DFT results

formula	case	functional	remark	result
a-SiCN:H with 21 at.% H (modeled as Si46N32C26H28)	one triplet O2 molecule, migration bottleneck in a single cell, within a ring of 8 Si, 4 C and 4 N, nearest atom of the unperturbed glass 1.68 Å from the center, O–H the shortest contact at 1.87 Å	rev-vdW-DF2 on r²SCAN+rVV10 geometries	not checked against measurements; the glass is a bond-switching model; the search can miss sites where the gas takes an electron or reacts; for the intact gas, which may also react with the glass	permeation barrier (highest point on the lowest-barrier path through the glass, relative to the free gas) 1.16 eV; E_a for diffusion (highest transition state on the easiest route through the glass vs. the most stable site) 1.47 eV
SiO2 (amorphous, densified)	one HCl molecule, closest guest–host pair H···O at 2.03 Å, in one cell's bottleneck, bounded by a ring of 11 Si plus 11 O and centred 1.39 Å from the nearest atom of the glass without the guest	rev-vdW-DF2 on r²SCAN+rVV10 geometries	not checked against measurements; the glass is a bond-switching model; for the intact gas, which may also react with the glass	permeation barrier (highest point on the lowest-barrier path through the glass, relative to the free gas) 3.02 eV; E_a for diffusion (highest transition state on the easiest route through the glass vs. the most stable site) 2.65 eV
phosphosilicate glass with one P to eight Si (modelled as Si32P4O74)	one CO molecule	r²SCAN+rVV10	not checked against measurements; the glass is a bond-switching model; in some cells what the saddle joins is unconfirmed, or the top is approximate, as no saddle converged	median percolation barrier for permeation through 5 glass cells, each measured from the free gas 0.71 eV; E_perm incl. ZPE (top of easiest path through the glass vs. free gas, median of 5 cells) 0.76 eV; 5-cell median of the bottleneck energy on the easiest diffusion path through the glass, relative to the most stable site 1.04 eV; E_top − E_site for diffusion, ZPE included (highest point of the easiest path through the glass above the lowest-energy site, 5-cell median) 1.07 eV
OSG network (SiCOH) of composition Si27C18O45H54 with 1.5 silicon atoms per CH3 group	one NO molecule, at one supercell's bottleneck, with a closest O–H contact of 2.51 Å and its centre 1.74 Å from the nearest atom of the empty host	rev-vdW-DF2 on r²SCAN+rVV10 geometries	not checked against measurements; the glass is a bond-switching model; the search can miss sites where the gas takes an electron or reacts; what the saddle joins is unconfirmed; the top is approximate, as no saddle converged	permeation barrier (highest point on the lowest-barrier path through the glass, relative to the free gas) -0.02 eV
organosilica glass (SiCOH) with Si:CH3 = 3:1 (model composition Si30C10O55H30)	one HF molecule	r²SCAN+rVV10	not checked against measurements; the glass is a bond-switching model; in some cells a lower path may be missing, or the gas only turns or shifts at the saddle	median percolation barrier for permeation through 5 glass cells, each measured from the free gas -0.24 eV; E_perm incl. ZPE (top of easiest path through the glass vs. free gas, median of 5 cells) -0.20 eV; 5-cell median of the bottleneck energy on the easiest diffusion path through the glass, relative to the most stable site 0.37 eV; E_top − E_site for diffusion, ZPE included (highest point of the easiest path through the glass above the lowest-energy site, 5-cell median) 0.33 eV
Si4O5N2 (amorphous)	one HF molecule, at one supercell's bottleneck, with a closest H–O contact of 1.43 Å and its centre 1.86 Å from the nearest atom of the empty host	rev-vdW-DF2 on r²SCAN+rVV10 geometries	not checked against measurements; a learned potential made the glass; for the intact gas, which may also react with the glass; the gas reacts beyond the saddle	permeation barrier (highest point on the lowest-barrier path through the glass, relative to the free gas) 0.41 eV; E_a for diffusion (highest transition state on the easiest route through the glass vs. the most stable site) 0.92 eV
amorphous hydrogenated silicon with 10 at.% hydrogen content (simulated as H12Si108)	one Ne atom, bottleneck of one simulation cell, 8-membered Si ring, centred 2.29 Å from the closest atom of the pristine glass, closest contact Ne···Si 2.47 Å	r²SCAN+rVV10	not checked against measurements; a learned potential made the glass	permeation barrier (highest point on the lowest-barrier path through the glass, relative to the free gas) 2.09 eV; E_a for diffusion (highest transition state on the easiest route through the glass vs. the most stable site) 1.93 eV; zero-point energy (ZPE) correction to the energy barrier for permeation 0.04 eV
a-C:H (36 at.% H, C96H54)	one HCl molecule	r²SCAN+rVV10	not checked against measurements; the glass is a bond-switching model; for the intact gas, which may also react with the glass; in some cells a lower path may be missing	median percolation barrier for permeation through 5 glass cells, each measured from the free gas 2.20 eV; E_perm incl. ZPE (top of easiest path through the glass vs. free gas, median of 5 cells) 2.27 eV; 5-cell median of the bottleneck energy on the easiest diffusion path through the glass, relative to the most stable site 2.46 eV; E_top − E_site for diffusion, ZPE included (highest point of the easiest path through the glass above the lowest-energy site, 5-cell median) 2.49 eV
amorphous SiC:H with a hydrogen content of 42 at.% (simulation cell Si40C44H60)	one CO2 molecule	r²SCAN+rVV10	not checked against measurements; the glass is a bond-switching model; for the intact gas, which may also react with the glass; in some cells the barrier is only a lower bound for its path	median percolation barrier for permeation through 5 glass cells, each measured from the free gas 1.73 eV; E_perm incl. ZPE (top of easiest path through the glass vs. free gas, median of 5 cells) 1.76 eV; 5-cell median of the bottleneck energy on the easiest diffusion path through the glass, relative to the most stable site 1.69 eV; E_top − E_site for diffusion, ZPE included (highest point of the easiest path through the glass above the lowest-energy site, 5-cell median) 1.69 eV
H-free a-SiO_xC_y with 9 at.% C (cell composition Si42C10O64)	one H2 molecule, closest guest–host pair H···O at 2.21 Å, in one cell's bottleneck, bounded by a ring of 7 Si plus 7 O and centred 2.3 Å from the nearest atom of the glass without the guest	r²SCAN+rVV10	not checked against measurements; the glass is a bond-switching model	permeation barrier (highest point on the lowest-barrier path through the glass, relative to the free gas) 0.20 eV; E_a for diffusion (highest transition state on the easiest route through the glass vs. the most stable site) 0.34 eV; zero-point energy (ZPE) correction to the energy barrier for permeation 0.12 eV
Si2N2O (amorphous)	one Ar atom, bottleneck of one supercell, Si6N2O4 ring, centered 1.97 Å from the nearest atom of the pristine host, shortest guest–host distance 2.38 Å for Ar···N	r²SCAN+rVV10	not checked against measurements; a learned potential made the glass	permeation barrier (highest point on the lowest-barrier path through the glass, relative to the free gas) 3.77 eV; E_a for diffusion (highest transition state on the easiest route through the glass vs. the most stable site) 4.09 eV; zero-point energy (ZPE) correction to the energy barrier for permeation 0.04 eV
a-SiCN:H with 39 at.% H (modeled as Si36N22C28H54)	one Ar atom, at one supercell's bottleneck, with a closest Ar–H contact of 2.21 Å and its centre 2.05 Å from the nearest atom of the empty host	rev-vdW-DF2 on r²SCAN+rVV10 geometries	not checked against measurements; the glass is a bond-switching model	permeation barrier (highest point on the lowest-barrier path through the glass, relative to the free gas) 0.70 eV; E_a for diffusion (highest transition state on the easiest route through the glass vs. the most stable site) 0.83 eV
fluorosilicate glass (SiOF) with 7% F (modelled as Si36F8O68)	one HF molecule, at one cell's bottleneck, in a ring of 6 Si and 6 O atoms, centred 2.26 Å from the nearest atom of the undisturbed glass, closest contact H to O 1.56 Å	PBE0-D3(BJ) on r²SCAN+rVV10 geometries	not checked against measurements; the glass is a bond-switching model	permeation barrier (highest point on the lowest-barrier path through the glass, relative to the free gas) 0.22 eV; E_a for diffusion (highest transition state on the easiest route through the glass vs. the most stable site) 0.62 eV
amorphous SiO2 with one OH group to six Si (modelled as Si36O75H6)	one CO2 molecule, at one cell's bottleneck, in a ring of 9 Si and 9 O atoms, centred 1.22 Å from the nearest atom of the undisturbed glass, closest contact C to O 2.44 Å	rev-vdW-DF2 on r²SCAN+rVV10 geometries	not checked against measurements; the glass is a bond-switching model; a lower path may be missing	permeation barrier (highest point on the lowest-barrier path through the glass, relative to the free gas) 1.33 eV; E_a for diffusion (highest transition state on the easiest route through the glass vs. the most stable site) 1.71 eV